First-principles data

GaAl3As4 (Cm), +1.5% shear strain between [001] and [010]; revPBE+D3(BJ); conduction-band effective mass: 0.14 m₀
Al2Sc3InN6 (No. 8), on the lattice of InGa3Al2N6; GGA-PBEsol; conduction-band effective mass: 0.40 m₀
TiO2-II (Pbcn), -1.5% biaxial strain in the (010) plane; mBJ (remark: doubtful); conduction-band effective mass: 1.61 m₀; vs lab value: unstrained TiO2 (anatase, I41/amd): electron mass = 1 m_e (approximate)
SnTiSr2O6 (No. 87), on the lattice of Sr2ZrSnO6; GGA-PBE; conduction-band effective mass: 0.50 m₀
PbTiSr2O6 (No. 87); GGA-PBE; conduction-band effective mass: 0.40 m₀
Ga2InScO6 (No. 146), -1.5% biaxial strain in the (0001) plane; r²SCAN; conduction-band effective mass: 0.31 m₀
T2-MgAl2C2 (P-3m1), -1.2% biaxial strain in the (0001) plane; GGA-PBE; conduction-band effective mass: 0.36 m₀
α-KBH4 (No. 216), -2% uniaxial strain along [110]; WC (remark: doubtful); conduction-band effective mass: 0.65 m₀
AlYN2 (No. 12); GGA-PBEsol; conduction-band effective mass: 0.32 m₀
SnZnO2 (No. 99); vdW-DF-cx; conduction-band effective mass: 0.51 m₀
Ga2B3P5 (Imm2); GGA-PBE; conduction-band effective mass: 0.36 m₀
HfTiO4 (Pmc21), +0.75% biaxial strain in the (100) plane; AM05; conduction-band effective mass: 1.51 m₀